We ran ωB97X-D3(BJ) on gas-phase ligand exchange between TiH3Cl and BH3 to form TiH4 and BH2Cl and found that its length of the newly formed Ti–H bond in the first product is 1.69 Å, its Mayer bond order (MBO) of the newly formed Ti–H bond in the first product is 0.97 and its charge on Ti in the first product from Hirshfeld population analysis is 0.57 e.